First-principles data

Task: estimate the derived from G0W0 with the Bethe-Salpeter equation (from r2SCAN) result for NaHS [P21/m].
Answer: calculated mismatch between the optical gap and 5.2 eV 0.10 eV

Q: What does derived from G0W0 with the Bethe-Salpeter equation (from r2SCAN) give for AlNaS2 [#122]?
A: The calculated mismatch between the optical gap and 5.2 eV is 0.24 eV.

Q: What does derived from G0W0 with the Bethe-Salpeter equation (from r2SCAN) give for MgBaS2 [#63]?
A: The calculated mismatch between the optical gap and 5.2 eV is 1.41 eV.